First-principles data

When Al4 Mo1 Ti1 (F222) is calculated with PBE, the density of states within about 0.2 eV of the Fermi level is 0.939 states/eV per atom, the spin polarisation near the Fermi level is 4.34 % and the largest spin moment on one atom is 0.512 μB.
When Ag1 Cu1 Zn2 (P4/mmm) (+4.5% uniaxial strain along [110]) is calculated with PBEsol, the density of states within about 0.2 eV of the Fermi level is 0.238 states/eV per atom, the mean Fermi velocity is 12.71 10⁵ m/s, the energy relative to the unstrained cell is 8.345 meV/atom and the uniaxial stress, positive in tension is 3.829 GPa.
When ordered Ta0.5Nb0.5SeTe (P3m1) is calculated with optB88-vdW, the density of states within about 0.2 eV of the Fermi level is 0.979 states/eV per atom.
We ran LDA on a sheet of V2S3Se (+4% biaxial strain in its plane) and found that its density of states within about 0.2 eV of the Fermi level is 0.693 states/eV per atom, its spin polarisation near the Fermi level is -48.54 % and its largest spin moment on one atom is 0.636 μB.
When As4 In5 N1 (R3m) (+6.75% shear strain between [0001] and [1-100]) is calculated with r2SCAN, the density of states within about 0.2 eV of the Fermi level is 0.068 states/eV per atom, the energy relative to the unstrained cell is 8.507 meV/atom and the shear stress is 1.529 GPa.
When FePtMnNi (Pmmm) is calculated with PBE, the density of states within about 0.2 eV of the Fermi level is 1.092 states/eV per atom, the mean Fermi velocity is 3.000 10⁵ m/s, the spin polarisation near the Fermi level is -41.69 % and the largest spin moment on one atom is 3.344 μB.
We ran r2SCAN on Ge1 Pt1 Si1 Ti1 (Pmc21) (+3% biaxial strain in the (001) plane) and found that its density of states within about 0.2 eV of the Fermi level is 0.506 states/eV per atom, its energy relative to the unstrained cell is 14.24 meV/atom and its mean in-plane stress, positive in tension is 4.641 GPa.
When ordered Ta1.5Nb1.5Sn (Pmm2) (+2% uniaxial strain along [100]) is calculated with PBEsol, the density of states within about 0.2 eV of the Fermi level is 1.223 states/eV per atom, the energy relative to the unstrained cell is 4.684 meV/atom and the uniaxial stress, positive in tension is 3.728 GPa.
When Pb3 Si5 (Amm2) (on the lattice of Sn3Si5) is calculated with PW91, the density of states within about 0.2 eV of the Fermi level is 0.154 states/eV per atom.
We ran PBE on CdSn3O4 (Pm-3m) (on the lattice of CdNi3O4) and found that its density of states within about 0.2 eV of the Fermi level is 0.149 states/eV per atom.
We ran r2SCAN on Au1 In4 (Ccce) (+4.5% shear strain between [001] and [010]) and found that its density of states within about 0.2 eV of the Fermi level is 0.377 states/eV per atom, its energy relative to the unstrained cell is 0.931 meV/atom and its shear stress is 0.415 GPa.
When Zr2CSn MAX phase (P63/mmc) (+0.75% biaxial strain in the (0001) plane) is calculated with RPBE, the density of states within about 0.2 eV of the Fermi level is 0.389 states/eV per atom.